DFT results

| Formula | Space group | Theory | Remark | Energy of mixing ΔE_mix (reference states: MgZr3 and MgIn3, both in space group I4/mmm) [meV/atom] |
|---|---|---|---|---|
| MgZr2In | No. 69 | r2SCAN+SOC | doubtful: it includes the strain energy of another functional's geometry | -240.1 |